First-principles data

Task: estimate the HSE result for Ca4TiN4 [P-1] (under uniaxial strain of -3% in the [001] direction).
Answer: calculated smallest direct gap 2.684 eV

Q: What does PET-MAD-S 1.6 (machine-learned potential) give for Ta6CuP2 [P-62m]?
A: The formation energy is -0.43 eV per atom.

Q: What does HSE06+D3(BJ) give for Zr2VS4Se2 [P3m1]?
A: The calculated band gap is 0.27 eV.

Task: estimate the HISS result for Cd4ZnSTe4 [R3m].
Answer: volume 31.4 Å³ per atom